We ran rev-vdW-DF2 on the band of the O-H stretch of hydrogen-bonded OH bonded to La and Si (the lower in wavenumber of 2 such; one mode per cell) at the reacting site before the step La-O-H* + Hf(NMe2)4 → La-O-Hf(NMe2)3* + HNMe2 (earlier: LaCp3 binds at O-H and loses Cp as CpH, then H2O replaces the grafted group's Cp with OH, releasing CpH (twice)) on hydroxylated (101) face of α-cristobalite SiO$_{2}$ with 4.9 OH nm⁻² present as single silanols (in-plane cell area of 1.6 nm²) (remark: not checked against measurements; other bonds also changed, which the equation doesn't show) and found that its infrared intensity (per cell, field normal to the surface) is 330 km/mol.
When the band of the antisymmetric deformation of CH3 bonded to N (mixed with the antisymmetric deformation of CH3 bonded to C; 4 modes per cell) at the reacting site after the step N-H* + Mo(NtBu)2(NMe2)2 → N-Mo(NtBu)2(NMe2)* + HNMe2 on NH$_{2}$/NH-terminated β-Si$_{3}$N$_{4}$(0001) (6.0 NH$_{2}$ nm⁻², 6.0 NH nm⁻²) (in-plane cell area of 1.5 nm²) is calculated with rev-vdW-DF2 (remark: not checked against measurements; the product may have lower forms), the infrared intensity (per cell, field normal to the surface) is 6.3 km/mol.